Simulation summary

With r²SCAN+rVV10, we obtain for a neutral Zn atom on Ga's site in GaP(110) clean surface (1.25 nm² surface cell) a mean length of the Zn atom's bonds to the host (in the top atomic layer) of 2.31 Å, a mean length of the Zn atom's bonds to the host (in the second atomic layer) of 2.37 Å, a mean length of the Zn atom's bonds to the host (in the third atomic layer) of 2.35 Å, a mean length of the Zn atom's bonds to the host (in the fourth atomic layer) of 2.34 Å and a mean length of the Zn atom's bonds to the host (in the sixth atomic layer) of 2.34 Å.